1. Cs6Rb2HfSnO8 in P2_1, temperature: 300: DFT-r2SCAN maximum directional lattice thermal conductivity at room temperature from the Boltzmann transport equation with r2SCAN 0.58 W/(m K), lattice contribution to the thermal conductivity at room temperature (directional average, single isotope per element, r2SCAN + BTE) 0.54 W/(m K), 4ph scattering rate Γ_4ph normalised by the total rate for heat-carrying modes at room temperature (BTE with r2SCAN force constants) 19.0 %, phonon mean free path at 50% cumulative lattice thermal conductivity at room temperature (BTE, r2SCAN) 10.8 nm, κ_ph,a (300 K, r2SCAN BTE) 0.53 W/(m K), b-axis lattice thermal conductivity at room temperature from the Boltzmann transport equation with r2SCAN 0.52 W/(m K)
2. BaFeN3 in Cmcm: DFT-r2SCAN heat of formation -0.54 eV atom⁻¹